Calculated properties

According to GGA-PBE, ordered PdGe₀.₅Si₀.₅ (space group Pmc2₁, #26) has a D(E) averaged from about 0.4 eV below to about 0.4 eV above EF of 0.281 states/eV per atom.

According to GGA-PBE, NbSc₂Si₄V (space group Pm, #6) (superlattice with a 2 + 2 repeat) has a D(E) averaged from about 0.4 eV below to about 0.4 eV above EF of 0.459 states/eV per atom.

According to GGA-PBEsol, Au (space group I4/mmm, #139) has a D(E) averaged from about 0.4 eV below to about 0.4 eV above EF of 0.282 states/eV per atom.

According to GGA-PBEsol, WHfO4 (space group Cmmm) has a D(E) averaged from about 0.4 eV below to about 0.4 eV above EF of 0.638 states/eV per atom.

At the GGA-PBE level, Mn₃Pb₂V₃ (space group P-6m2, #187) shows a D(E) averaged from about 0.4 eV below to about 0.4 eV above EF of 0.822 states/eV per atom, a spin polarization near the Fermi level of 22.66 % and a largest on-site spin moment of 1.268 μ_B.

At the vdW-DF2 level, YScIn (space group P3m1) (2 + 2 superlattice) (remark: doubtful) shows a D(E) averaged from about 0.4 eV below to about 0.4 eV above EF of 1.165 states/eV per atom.

According to rev-vdW-DF2, NbSSeTaTe₂ (space group P3m1, #156) (superlattice with a 2 + 2 repeat) (remark: doubtful: the average over energy may be far from the value at the Fermi level itself, and can even change the other way) has a D(E) averaged from about 0.4 eV below to about 0.4 eV above EF of 0.761 states/eV per atom.

At the GGA-PBEsol level, ordered Mo₀.₅W₀.₅N (space group P3m1, #156) (superlattice with a 4 + 4 repeat) shows a D(E) averaged from about 0.4 eV below to about 0.4 eV above EF of 0.386 states/eV per atom.

According to GGA-PBE, NaCl-type CdSe (remark: doubtful) has a D(E) averaged from about 0.4 eV below to about 0.4 eV above EF of 0.175 states/eV per atom.

At the GGA-PBEsol level, PtAgCu2 (space group P4/mmm) shows a D(E) averaged from about 0.4 eV below to about 0.4 eV above EF of 0.321 states/eV per atom.

At the RPBE level, CuInNi (space group P3m1, #156) shows a D(E) averaged from about 0.4 eV below to about 0.4 eV above EF of 0.623 states/eV per atom.

According to GGA-PBEsol, SnPbGeSi (space group P-4m2) (4 + 4 superlattice) (remark: doubtful: the k-mesh, or the interpolation on it, may be too coarse) has a D(E) averaged from about 0.4 eV below to about 0.4 eV above EF of 0.100 states/eV per atom.

At the GGA-PBE level, CuPtRuTi (space group Pmmm, #47) (remark: doubtful) shows a D(E) averaged from about 0.4 eV below to about 0.4 eV above EF of 0.700 states/eV per atom.

According to WC, B₄Mo (space group Immm, #71) has a D(E) averaged from about 0.4 eV below to about 0.4 eV above EF of 0.101 states/eV per atom.

According to GGA-PBEsol, ordered Hf₀.₅Zr₀.₅Co₂ (space group F-43m, #216) (superlattice with a 1 + 1 repeat) has a D(E) averaged from about 0.4 eV below to about 0.4 eV above EF of 1.278 states/eV per atom.

At the LDA level, Mo₂OP₂ (space group R-3m, #166) shows a D(E) averaged from about 0.4 eV below to about 0.4 eV above EF of 0.585 states/eV per atom.